First-principles data

An O atom (bonded to 3 Hf at 2.01 to 2.25 Å; 2.8 Å from the defect's centre; 3.0 Å into the monoclinic HfO2(010) from the electrode's outer plane) at a Ti vacancy (in the electrode's outer plane) in a stack of MIM structure with a monoclinic HfO<sub>2</sub>(010) dielectric and TiN(001) electrodes was studied in LAK ΔSCF on r²SCAN geometries (remark: atoms' shifts narrowly missed their lab check; one small model of the interface; the stack has a lower, rebuilt form; the shift's zero is unsure by a few tenths of an eV), where its oxygen 1s core-electron binding energy relative to its average between 3 and 5.5 Å from the metal in defect-free monoclinic HfO<sub>2</sub>(010) equals -1.09 eV. An O atom (bonded to C, and to Rh of the surface; one of 3 alike) of intact adsorbed dicobalt hexacarbonyl tert-butylacetylene on clean Rh(111) surface (coverage 1.01 per nm²) was studied in r²SCAN ΔSCF on r²SCAN+rVV10 geometries (remark: not checked against measurements; at best metastable, as a reacted form is lower), where its core-level O 1s binding-energy shift (relative to O bonded to C in gaseous CCTBA, after adding the adsorbate-free surface's work function) equals -3.57 eV, its initial-state part of the O 1s shift (relative to O bonded to C in gaseous CCTBA, after adding the adsorbate-free surface's work function) equals -0.52 eV and its final-state (screening) part of the O 1s shift (relative to O bonded to C in gaseous CCTBA, after adding the adsorbate-free surface's work function) equals -3.05 eV.